{"formula": "amorphous-phase InGaZnO4", "case": "O atom (neighbours Ga at 1.85 Å (which has 4 O), Zn at 2.07 Å (5 O), Zn at 2.12 Å (5 O), In at 2.18 Å (6 O)), sample 6, generated by quenching, no defect introduced, smeared by 1 eV, energy axis anchored to the peak position measured for ZnO", "xc": "r2SCAN with a full core hole", "remark": "such values missed their lab check; a learned potential made the glass", "O K-edge onset energy (σ = 0.25 Mb) [eV]": 532.61, "O K-edge absorption centroid position in the 528–548 eV window [eV]": 538.43, "O K-edge NEXAFS peak position (1st of 3) [eV]": 534.6, "O K-edge absorption peak energy (2nd of 3 peaks) [eV]": 538.8, "O K-edge photoabsorption peak location (no. 3 of 3) [eV]": 543.5}